* SrSAt (C2/m): r2SCAN+rVV10 in-plane conduction-band effective mass 1.4 m0, density of states effective mass for electrons 2.8 m0, effective conduction band density of states (300 K) 1.2e+20 cm⁻³, energy separation between the two lowest conduction bands 0.72 eV, effective mass of a hole (m*_h) 1.1 m0, in-plane hole mass 1.4 m0